tetragonal CaHf2Ir3 (No. 123)
functional: r²SCAN
V/N: 18 A^3/atom

Sc2Pt3Si5 (Cmc21), (010) surface
functional: r²SCAN
remark: on (010), with the saddle 0.25 eV below the gas
r2SCAN E_act for surface dissociation of H2S (gas-phase initial state): 0.00 eV

cubic OsCu63 (No. 225)
functional: r²SCAN
net magnetization: 0.0 μ_B/atom

La17YSc6O36 (P1), (101) surface
functional: r²SCAN
remark: may be polar
γ_surf: 1.1 J m⁻²

Mg4Te3Se (P-4m2), (114) surface
functional: r²SCAN+rVV10
γ_surf: 0.5 J m⁻²

cubic TbPt4Ag (No. 216)
functional: r²SCAN
E_form: -0.8 eV/atom

rhombohedral TlBS2 (No. 166)
functional: HISS
theoretical HISS band gap: 2.75 eV
theoretical HISS minimum direct gap minus fundamental gap: 0.15 eV

trigonal CaCd4Te5 (No. 156), (01-11) slab
functional: r²SCAN+rVV10
remark: perhaps lowered by a distortion
γ_surf: 0.4 J m⁻²